Calculated properties

LAK + Boltzmann transport with a constant mean free path run on orthorhombic Al2Ti (#65), r²SCAN geometry, a < c < b setting (remark: not checked against measurements) finished: transverse orbital magnetoresistance Δρ/ρ (averaged over three axes, with field times mean free path at 100 T nm) = 2.5 %, transverse orbital magnetoresistance Δρ/ρ (averaged over three axes, with field times mean free path at 1000 T nm) = 51 %, longitudinal orbital magnetoresistance Δρ/ρ (averaged over three axes, with field times mean free path at 100 T nm) = 1.1 %, longitudinal orbital magnetoresistance Δρ/ρ (averaged over three axes, with field times mean free path at 1000 T nm) = 17 %
r2SCAN meta-GGA run on oxygen vacancy near the HfO2/Si(001) interface, 1.0 Å into the amorphous HfO2 from interface 2, the lower (001) face of Si against HfO2, at a site bonded to 1 Hf + 1 Si (remark: one site in one model; one charge is only metastable; a lower structure may be missing; the same calculation in HSE06 missed its lab check) finished: transition level above valence band of Si (+2/+1) = -0.31 eV
optB88-vdW run on MoF6 on bare C54-phase TiSi2(001), adsorbed as the whole molecule, 0.64 per square nanometre (remark: not checked against measurements; partly dissociated, with a bond stretched by over 18%; the thin slab distorts; the surface is metastable, as it has a lower form; at best metastable, as a reacted form is lower in r2SCAN+rVV10; a bond of the surface opens) finished: adsorption energy (negative if bound) = -3.75 eV
LAK run on CuAl2-type dichromium boride, DFT-r2SCAN optimised crystal structure (remark: the lattice has imaginary phonons at 295 K in one or more functionals) finished: product ρλ of resistivity and mean free path (constant mean free path, along a) = 14.6 ×10⁻¹⁶ Ω m², product ρλ of resistivity and mean free path (constant mean free path, along c) = 5.72 ×10⁻¹⁶ Ω m², product ρλ of resistivity and mean free path (constant mean free path, from the conductivity's mean over directions) = 9.64 ×10⁻¹⁶ Ω m²
r2SCAN meta-GGA run on near-interface hydrogen interstitial in Al2O3/4H-SiC(0001), 3.7 Å into the amorphous Al2O3 from interface 1, the Si face, (0001), of 4H-SiC against Al2O3, bonded to 1 O at charge +1, bonded to 2 Al at charge -1, Fermi level at the VBM of 4H-SiC, against H2 molecules (remark: one site in one model; its depth differs with its charge; not checked against measurements) finished: formation energy (charge +1) = -1.19 eV, formation energy (charge -1) = 2.33 eV
optB88-vdW//rev-vdW-DF2 run on reaction Ir(C2H4)2Cp(g) + 23/2 H2(g) → Ir(s) + 9 CH4(g) (remark: this method missed its lab check, putting depositions too far uphill) finished: electronic reaction energy = -10.75 eV, reaction free energy with each gas at 1 bar (200 °C) = -7.48 eV, reaction free energy with each gas at 1 bar (300 °C) = -7.15 eV, reaction free energy with each gas at 1 bar (400 °C) = -6.78 eV
PBEsol (partly with r2SCAN force constants) + T-matrix and Boltzmann transport run on zinc-blende boron nitride, O_i defect, [defect] = 1×10²⁰ cm⁻³, q = -2, ignoring scattering from mobile carriers (remark: the same calculation in r2SCAN missed its lab check on dopants that give free carriers; the defect's scattering is probably a little low) finished: mean phonon-defect scattering rate (3 THz) = 1.0 ns⁻¹, mean phonon-defect scattering rate (4 THz) = 3.4 ns⁻¹, mean phonon-defect scattering rate (6 THz) = 21 ns⁻¹, mean phonon-defect scattering rate (8 THz) = 120 ns⁻¹, mean phonon-defect scattering rate (12 THz) = 220 ns⁻¹, mean phonon-defect scattering rate (16 THz) = 230 ns⁻¹
B3LYP-D4/C-PCM run on Si-N bond breaking by H2O (aqueous, Si3N4 cluster model Si(NH2)2(OH)-N(SiH3)2), associative pathway in pure water, 3 extra explicit H2O (remark: this method missed its lab check; probably overstates the barrier, as another protonated group would leave first; ωB97M-V's Si-N barriers are far below those from measured etch rates) finished: Gibbs energy rise at 25 °C (between the two points that set ωB97M-V's barrier) = 77.1 kJ/mol
HSE06-D3(BJ)//r2SCAN+rVV10 run on amorphous HfO2 surface bearing 6.7 OH groups per nm², reaction [I]* + HfCp(NMe2)3 → NMe2* + [I]Hf(C5H5)(NMe2)2 (HfCp(NMe2)3 = (cyclopentadienyl)tris(dimethylamido)hafnium) at a full inhibitor layer of iodoethane (bound by EtI → C2H5* + I*; 1.7 per nm²), less one molecule per cell,, cell footprint 1.19 nm² (remark: not checked against measurements; in the adsorbed product the ligand only bridges to the surface; one patch of a glass that a learned potential made) finished: reaction energy (from the separated reactants to the adsorbed products) = -0.31 eV
r2SCAN+rVV10 run on wurtzite AlN(0001) capacitor with short-circuited Mo(111) electrodes, single-domain film of 8 cation layers, sharp interfaces, bcc Mo electrodes strained to the film lattice (remark: not checked against measurements; an electrode reconstructed) finished: out-of-plane zero-field polarization of the structure in the film's middle (counted from the layered hexagonal structure) = 135.2 μC/cm², electric displacement field in the film's middle = 135.1 μC/cm², out-of-plane strain in the film's middle (relative to the bulk at the same in-plane lattice) = 0.0 %
r2SCAN on r2SCAN+rVV10 geometries run on (101) surface of α-cristobalite SiO2 bearing 2.4 trimethylsiloxy and 2.4 OH groups per square nanometer, Ru atom (in O4Ru; bonded to 4 O) of reacted RuO4 (turned into CH3O4Ru (with CH3 from the slab, on Si)), surface coverage 0.61 nm⁻² (remark: one of several forms of this termination; other products may be lower) finished: Bader charge of Ru (ground state) = 1.91 e
r2SCAN meta-GGA run on Pd in bcc Mo at the Σ = 3 symmetric tilt boundary, GB plane (111), rotation axis [1-10], most energetically favourable interstice, solute density of one atom per 0.69 nm² (remark: this method missed its lab check) finished: segregation energy from a substitutional site in bulk Mo (negative if bound) = -0.18 eV
DFT (PBEsol) run on Σ3 asymmetric tilt GB in fcc Au, (771) plane of one grain facing (113) of the other, tilt axis [1-10] (remark: the same calculation in r2SCAN missed its lab check; sensitive to the k-points) finished: grain boundary energy = 0.241 J/m²
ωB97M-V/C-PCM//B3LYP-D4 run on Si-N bond-breaking reaction in wet etching of silicon nitride by aqueous F⁻ (cluster model Si(NH2)2(OH)-N(SiH3)2), with 3 extra explicit water molecules and 1 M etchant, via an associative route (remark: this method missed its lab check; ωB97M-V's Si-N barriers are far below those from measured etch rates) finished: Gibbs energy barrier at 25 °C (largest rise from the reactants or any minimum reached first) = 83.0 kJ/mol, log10 of the Eyring rate per bond in s⁻¹ (25 °C, 1 mol/L of etchant) = -1.7
CCSD(T)//ωB97X-D3(BJ) run on CCl2I + H⁺ + 2e⁻ channel in the electron ionization of gas-phase CHCl2I finished: thermochemical threshold energy at 0 K = 17.52 eV
HSE06 on r2SCAN geometries run on amorphous InGaZnO4 of low density (5.24 g/cm³), O atom (bonded to 1 In, 1 Ga and 1 Zn; 3.35 Å from the defect) at an O vacancy holding one H (charge -1; as H on metal; the missing O was bonded to 2 In and 2 Zn; nearest metals In at 1.7 Å, Zn at 1.8 Å, In at 2.1 Å, Zn at 2.3 Å and Ga at 3.4 Å) (remark: such values missed their lab check; a learned potential made the glass; it may ionize in a larger cell; metals trap two of the electrons, and in HSE06 such forms are almost never as stable as charge +1; the sign means little, as η is near 1) finished: quadrupole coupling C_Q of ¹⁷O = 3.34 MHz
r2SCAN + harmonic transition-state theory run on undercoordinated Si atom (two bonds to O, one to Si, one dangling) near the boundary between SiO2 and the (110) surface of Si0.75Ge0.25 strained to a Si substrate, 1.4 Å into the amorphous SiO2 from interface 1, total charge 0, reaction: Si-H + HF → Si-F + H2 (remark: one path at one site in one model; only H's modes are counted; no tunnelling; not checked against measurements) finished: kinetic isotope effect on the forward rate, hydrogen over deuterium (at 125 °C) = 3.6, kinetic isotope effect on the forward rate, hydrogen over deuterium (at 400 °C) = 2.4
rev-vdW-DF2 run on NBN/Ru(0001) finished: shortest bond from adsorbate N to surface Ru = 2.06 Å, shortest bond from adsorbate B to surface Ru = 2.17 Å, longest N-B bond length within the adsorbate = 1.43 Å
ωB97M-V//ωB97X-D3(BJ) run on gas-phase dissociation GaCl2(OSiMe3)⁻ → GaCl2 + OSiMe3⁻ (remark: not checked against measurements) finished: dissociation energy at 0 K = 3.18 eV
RPBE//rev-vdW-DF2 run on the reaction CoCl2* → CoCl* + Cl* on Al/Co-terminated CoAl(110) (remark: this method puts whole depositions too far uphill; the program warned about an electronic state) finished: reaction energy (each species adsorbed separately) = -0.81 eV
r2SCAN + a Boltzmann size-effect model run on C40 tantalum disilicide, (10-10) surface orientation, [-12-10] transport direction, no grain boundaries, purely diffuse surface scattering (remark: not checked against measurements; its bulk resistivity comes from a calculation that missed its lab check) finished: thin-film resistivity at 295 K (5 nm thick) = 51.2 μΩ cm, thin-film resistivity at 295 K (10 nm thick) = 44.7 μΩ cm, thin-film resistivity at 295 K (20 nm thick) = 41.0 μΩ cm
HSE06 hybrid DFT run on N-for-Se substitution in a freestanding 2H-phase WSe2 monolayer (remark: not checked against measurements) finished: formation energy when neutral (from N2 gas and solid Se) = 1.60 eV
ωB97M-V/C-PCM//B3LYP-D4 run on cleavage of the Si–Si bond in the Si cluster model Si(OH)3-SiH3 by aqueous NH2O⁻, with 3 extra explicit water molecules and 1 M etchant, via an associative route (remark: this method missed its lab check; B3LYP-D4 and ωB97M-V disagree, so the saddle may be misplaced) finished: Gibbs energy barrier at 25 °C (largest rise from the reactants or any minimum reached first) = 42.5 kJ/mol, log10 of the Eyring rate per bond in s⁻¹ (25 °C, 1 mol/L of etchant) = 5.3
binary-encounter-Bethe (BEB) theory on Hartree-Fock orbitals with an ωB97M-V threshold run on gaseous ZnMe(OH), name: hydroxo(methyl)zinc (remark: not checked against measurements) finished: peak total electron-impact ionization cross section = 7.49 Å², electron energy at the peak of the ionization cross section = 87 eV
scalar-relativistic r2SCAN run on free pair of neutral titanium and zirconium atoms, lowest electronic state found, unrestricted calculation finished: expectation value of S² (0.6 Å apart) = 0.00, expectation value of S² (0.7 Å apart) = 0.00, expectation value of S² (0.8 Å apart) = 0.00, expectation value of S² (0.9 Å apart) = 0.00, expectation value of S² (1 Å apart) = 2.00, expectation value of S² (1.1 Å apart) = 2.00
ωB97M-V//ωB97X-D3(BJ) run on gaseous Nb(NEt2)2, name: bis(diethylamido)niobium finished: Nb 5s share of the extra electron's orbital in the relaxed anion = 57 %, Nb 4d share of the extra electron's orbital in the relaxed anion = 30 %, share of the extra electron's orbital in the relaxed anion that lies outside the free atoms' occupied shells = 7 %, root-mean-square radius of the extra electron's orbital in the relaxed anion = 2.8 Å
ωB97M(2)//PBE0-D3(BJ) run on gas-phase reaction GeCl3(NHEt) → GeCl3(NH2) + C2H4 (remark: not checked against measurements) finished: activation enthalpy at 298 K (one step) = 303.2 kJ/mol
DFT (PBEsol) run on cubic copper (Cu) (#225), foreign Mo atom on the (111) crystal face, stepped (557) surface, unreconstructed, close-packed {100}-faceted steps, 12.4 Å terraces, atomic Mo adsorbed at fcc terrace sites 7.6 Å apart parallel to the step (remark: converged only to about 0.04 eV) finished: change in the work function from the clean surface's = -0.61 eV
r2SCAN meta-GGA run on wz-GaN:Sr,Hf with 4.17% Sr and 4.17% Hf as percentages of all cation sites, relaxed lattice parameters and positions (zero stress), one Ga44Sr2Hf2N48 SQS, no configurational averaging (remark: not checked against measurements) finished: longitudinal sound speed along c at open circuit = 7.41 km/s
HSE06 hybrid DFT run on Ag on Sn's site in free-standing monolayer 1T-SnS2 (remark: such sites, shapes and spins missed their lab check) finished: net spin moment (charge -2) = 1 μB, distance from the Ag atom to its nearest neighbour, S (charge -2) = 2.55 Å, Bader charge of the Ag atom (charge -2) = 0.57 e
optB88-vdW//rev-vdW-DF2 run on F-transfer step from adsorbed AlHF to the W(110) surface, AlHF* → AlH* + F* (remark: this method puts whole depositions too far uphill) finished: reaction energy (each species adsorbed separately) = 1.00 eV
ωB97M-V//ωB97X-D3(BJ) run on gas-phase abstraction reaction of MoCl4 with SiH3 to give MoCl3 and SiH3Cl (remark: this method missed its lab check on transition metals' reaction enthalpies) finished: reaction enthalpy at 298 K = -140.9 kJ/mol, Gibbs energy of reaction at 100 °C and 1 bar = -143.5 kJ/mol, Gibbs energy of reaction at 200 °C and 1 bar = -144.3 kJ/mol, Gibbs energy of reaction at 300 °C and 1 bar = -145.0 kJ/mol, Gibbs energy of reaction at 400 °C and 1 bar = -145.7 kJ/mol